Computed values

Formula; Symmetry; Case; Method; Remark; Result
Ge(111) surface with H termination; -; "reaction SnCl4(g) + H* → SnCl3* + HCl(g) (exchange with a surface group; the two bonds swap partners) at a surface Ge atom, 1.25 nm² cell"; transition-state theory on HSE06-D3(BJ)//r2SCAN+rVV10 with a ωB97M-V cluster correction; "not checked against measurements; a lower path may exist"; "base-10 logarithm of the per-site rate (s⁻¹, per free site) of barrier crossing from the gas at 1 Torr and 300 °C -10.2; base-10 logarithm of the per-site rate (s⁻¹, per free site) of barrier crossing from the gas at 1 Torr and 400 °C -8.3; base-10 logarithm of the per-site rate (s⁻¹, per free site) of barrier crossing from the gas at 1 Torr and 500 °C -6.9; log10 k (s⁻¹) for barrier crossing from the adsorbed state, 300 °C -2.7; log10 k (s⁻¹) for barrier crossing from the adsorbed state, 400 °C -0.3; log10 k (s⁻¹) for barrier crossing from the adsorbed state, 500 °C 1.4"
Cu2As; P4/nmm; r2SCAN structure; r2SCAN + Boltzmann transport with a constant mean free path; not checked against measurements; "three-axis-averaged transverse orbital Δρ/ρ(0) at Bℓ = 100 T nm (ℓ the mean free path) 1.0 %; three-axis-averaged transverse orbital Δρ/ρ(0) at Bℓ = 1000 T nm (ℓ the mean free path) 31 %; three-axis-averaged longitudinal orbital magnetoresistance at Bλ = 100 T·nm 0.47 %; three-axis-averaged longitudinal orbital magnetoresistance at Bλ = 1000 T·nm 13 %"
intrinsic-type stacking fault lying on (111) in substitutionally disordered ZB-Ga0.25Al0.75As; -; without segregation; r2SCAN; -; out-of-plane expansion at the fault 0.027 angstrom
a-InGaZnO (In:Ga:Zn = 1:3:6); -; Zn atom (bonded to 4 O at 1.91 to 2.02 Å) (the lower in coupling of 2 such), defect-free, quenched sample 1; HSE06 on r2SCAN geometries; "such values missed their lab check; a learned potential made the glass"; ⁶⁷Zn quadrupole coupling C_Q (eQV_zz/h) -21.0 MHz
intermediate INT1 of aqueous-phase Si–N bond scission by NH2O⁻ in the Si3N4 model cluster Si(NHSiH3)3-NH2; -; "3 further explicit waters, etchant at 1 mol/L, associative path; at this point: adduct"; B3LYP-D4/C-PCM; -; "interatomic distance r(Si-N) for the bond to the departing group 1.862 angstrom; d(Si–O) of the new bond 1.830 angstrom; angle subtended at the central atom by the added group and the leaving group 177 °"
HfO2; Pca21; Zr on Hf's site, in its lowest form at each charge; HSE06; not checked against measurements; "trap level E_t − E_v (0/-1) 5.67 eV; pressure coefficient of ε(0/-1) − E_V 18 meV/GPa; pressure coefficient of the (0/-1) transition level relative to the conduction band, as depth below the CBM -9 meV/GPa"
amorphous InGaZnO4 (cooled at 270 K/ps); -; "O atom (bonded to 2 In and 2 Ga; 2.54 Å from the defect) at an O vacancy holding one H (charge +1; as H on metal; the missing O was bonded to 2 In and 2 Ga; nearest metals Ga at 1.9 Å, In at 2.2 Å, Ga at 2.6 Å, In at 2.8 Å and In at 3.5 Å)"; r2SCAN; "such values missed their lab check; a learned potential made the glass"; "¹⁷O QCC (C_Q) 1.73 MHz; electric-field-gradient (EFG) asymmetry η 0.84"
a-Ga-Zn-O (cation ratio Ga:Zn = 1:1); -; "Ga atom (neighbours O at 1.83, 1.84 and 1.96 Å; nearest metal Zn at 3.01 Å; 1.69 Å from the defect) with the most spin in its sphere at an O vacancy (charge +1; the missing O was bonded to 1 Ga and 2 Zn; nearest metals Ga at 1.7 Å, Zn at 2.0 Å, Zn at 2.1 Å, Zn at 2.9 Å and Zn at 3.8 Å)"; HSE06 on r2SCAN geometries; "not checked against measurements; a learned potential made the glass; this method's Ga and In couplings were 30 to 70% too small in two measured radicals; the isotropic part lacks core polarization; this form is never the stable one in HSE06"; "A_iso(⁶⁹Ga) 2324 MHz; principal value of A(⁶⁹Ga) with the smallest magnitude 2246 MHz; intermediate-magnitude principal value of the ⁶⁹Ga hyperfine tensor 2248 MHz; largest-magnitude principal value of the ⁶⁹Ga hyperfine tensor 2476 MHz"
aqueous [Ni(CH2N5)(OH)(H2O)4]; -; "octahedral, triplet, ligand bound by 1 ring N; ligand, in any protonation state: 5-aminotetrazolate"; ωB97M-V/SMD//B3LYP-D4 with no outer waters; -; "Wiberg bond index between Ni and the ring N of the ligand 0.21; nickel–hydroxo Wiberg bond order (WBO) 0.28; Wiberg bond index (WBI) of the Ni–water bond 0.14"
the reaction AlH2* + CuCl* → AlH2Cl* + Cu* on Cu(111); -; -; optB88-vdW//rev-vdW-DF2; this method puts whole depositions too far uphill; reaction energy for separately adsorbed reactants and products -0.39 eV
amorphous SiO2 on amorphous InGaZnO4 (model 2); -; "Ga atom (bonded to 5 O at 1.83 to 2.06 Å; 4.8 Å into the amorphous InGaZnO4 from the interface) in a stack"; r2SCAN ΔSCF on HSE06 geometries; "atoms' shifts narrowly missed their lab check; one small model of the interface"; Ga 2p binding energy shift relative to the average inside the amorphous InGaZnO4 0.18 eV
RuI3(a) → RuI2(a) + I(a) on the (110) face of CsCl-prototype RuSi terminated by both Ru and Si; -; -; rev-vdW-DF2; this method missed its lab check; reaction barrier measured from the adsorbed reactant 0.20 eV
Si(100)-(2×1), with one H on each dimer atom, carrying the product of Si-H* + MoCl5 → Si-MoCl4* + HCl; -; H2 adsorbed, 1.18 nm² cell, gas at 10 Pa; transition-state theory on optB88-vdW//r2SCAN+rVV10; not checked against measurements; log10 of the equilibrium site occupancy (fraction of sites) by the intact molecule at 250 °C, neglecting reactions -6.9
the reaction 2 NiCp2(g) + 3 SiH2Cl2(g) → Ni2Si(s) + 4 CpH(g) + 2 SiCl2(g) + 2 HCl(g); -; -; RPBE//rev-vdW-DF2; this method missed its lab check, putting depositions too far uphill; "electronic contribution to the reaction energy 0.65 eV; reaction free energy at 200 °C with each gas at 1 bar -1.40 eV; reaction free energy at 300 °C with each gas at 1 bar -1.84 eV; reaction free energy at 400 °C with each gas at 1 bar -2.26 eV"
gas-phase ion-pair formation e⁻ + AlMe2Br → AlMe2⁺ + Br⁻ + e⁻; -; -; ωB97M-V//ωB97X-D3(BJ); not checked against measurements; 0 K thermochemical threshold energy 7.36 eV
aqueous [NbOF3(OH)(H2O)]⁻; -; distorted octahedral, singlet; ωB97M-V/SMD//B3LYP-D4 with no outer waters; -; "smallest Nb–F Wiberg bond index (WBI) 0.57; maximum Nb–F Wiberg bond index 0.59; Wiberg bond index for Nb–O(oxido) 1.77; niobium–hydroxo Wiberg bond order (WBO) 0.80; Wiberg bond index (WBI) of the Nb–water bond 0.15"
AlCl3 adsorbed on α-cristobalite SiO2(101) with 4.9 Si-H per nm²; -; coverage 0.61 per nm², intact; ωB97M-V//r2SCAN+rVV10; not checked against measurements; adsorption energy relative to ½ Al2Cl6 -0.34 eV
otherwise H-covered Si(111); -; reaction CH3* + H* → CH4(g) (recombinative desorption) at two neighbouring top atoms (Si-CH3 and Ge-H), 1.15 nm² cell; HSE06-D3(BJ)//r2SCAN+rVV10; "not checked against measurements; a state with two lone dangling bonds may have a lower, spin-polarized form"; "ΔE_rxn (separated products) 1.87 eV; energy change of reaction up to the adsorbed products 1.73 eV; desorption energy E_des (gaseous product) 0.13 eV"
monoclinic ZrO2; P21/c; La on Zr's site, charge 0, spin 1/2, about C1 symmetry, nucleus: Zr with 7 O at 2.03 to 2.47 Å, 2.05 Å from the atom with the most spin; DD-PBE0 on HSE06 geometries; "a lower, rearranged state exists; the isotropic part is numerically unsure by about 3 MHz; the isotropic part lacks core polarization"; isotropic hyperfine parameter a for zirconium-91 13.2 MHz
Ru; P63/mmc; Si on Ru's site at the prismatic ⟨a⟩ edge dislocation, Burgers vector 1/3⟨11-20⟩, line along [0001], glide plane (1-100), one defect per 8.5 Å of line; r2SCAN on PBEsol geometries; this method missed its lab check in other metals; E_b to the dislocation, positive if attractive 1.49 eV
gaseous Co(OMe); -; name: methoxocobalt; binary-encounter-Bethe (BEB) theory on Hartree-Fock orbitals with an ωB97M-V threshold; "not checked against measurements; its ionization threshold is unsure; Hartree-Fock's electronic state may differ from DFT's; a ground state's spin is unsure; spin-contaminated"; "electron-impact ionization rate constant (Maxwellian EEDF, T_e = 2 eV) 4.9e-16 m³/s; electron-impact ionization rate constant (Maxwellian EEDF, T_e = 3 eV) 2.7e-15 m³/s; electron-impact ionization rate constant (Maxwellian EEDF, T_e = 5 eV) 1.3e-14 m³/s; electron-impact ionization rate constant (Maxwellian EEDF, T_e = 10 eV) 5.7e-14 m³/s"
gaseous BO⁺; -; singlet, cation of: boron monoxide; PBE0-D3(BJ)//ωB97X-D3(BJ); -; ΔE(singlet → triplet) excluding zero-point energy 0.17 eV
gaseous MgI; -; name: magnesium monoiodide; ωB97M-V without VV10//ωB97X-D3(BJ); -; dipole moment μ 3.43 D
zinc-blende AlP; F-43m; Mo on Al's site; HSE06; -; emission linewidth at 300 K for hole capture by the 0 charge state 0.30 eV
O-site Cl in amorphous In-Ga mixed oxide ([In]:[Ga] = 1:2); -; mean over sites, Fermi level at the conduction band minimum, against ½Cl2 and ½O2; HSE06; "a learned potential made the glass; not checked against measurements"; E_form, charge state +1 2.17 eV
α-Al2O3; R-3c; Si on Al's site next to a vacancy of Al, charge 0, spin 1, about C1 symmetry; PBEsol on HSE06 geometries; -; "net unpaired spin on all aluminum atoms combined -0.01 electrons; net unpaired spin on all oxygen atoms combined 2.01 electrons; net unpaired spin on all silicon atoms combined 0.00 electrons"
gas-phase reaction Al(CH3CH(CH2)CH3)2(MeCp) → Al(CH3CH(CH2)CH3)2 + MeCp; -; -; ωB97M(2)//PBE0-D3(BJ); not checked against measurements; Δ_rH(298 K) 341.8 kJ mol⁻¹
4H-silicon carbide; -; V_Si–F_C pair, in its lowest form at each charge; HSE06; not checked against measurements; "V_rel (q = 0) 3.6 Å3; biaxial strain coefficient of the formation energy, (001) plane, tensile strain positive, charge state q = 0 -64 meV/%; rate of change of the formation energy with uniaxial-stress tensile strain along [100], q = 0, lowest value over orientations -46 meV/%; maximum ∂E_form/∂ε over orientations, uniaxial tension along [100] with lateral relaxation, charge state 0 9 meV/%"
amorphous In-Ga-Zn oxide (In:Ga:Zn = 10:1:1); -; "O atom (bonded to 3 In and 1 Zn; 3.42 Å from the defect) at an O vacancy (charge +2; the missing O was bonded to 3 In; nearest metals In at 2.4 Å, In at 2.6 Å, In at 2.9 Å, In at 2.9 Å and Zn at 3.2 Å)"; HSE06 on r2SCAN geometries; "such values missed their lab check; a learned potential made the glass"; ¹⁷O QCC (C_Q) -2.37 MHz
a-InGaZnO (In:Ga:Zn = 5:1:6); -; In atom (bonded to 5 O at 2.06 to 2.24 Å), defect-free, quenched sample 2; r2SCAN with semicore states; "such values missed their lab check, which had only other elements; a learned potential made the glass"; C_Q (e²qQ/h) of ¹¹⁵In -267 MHz
rutile germanium oxide; -; H_i–As_Ge pair, charge 0, atom: As with 6 O at 1.86 to 2.31 Å, part of the defect; HSE06 ΔSCF on r2SCAN geometries; such values missed their lab check; As 3d binding energy minus that of arsenic substituting for germanium in charge state +1 -2.32 eV
gaseous IrCp(CO)⁺; -; cation of: carbonyl(cyclopentadienyl)iridium; ωB97M-V//ωB97X-D3(BJ); -; multiplicity of the electronic ground state 2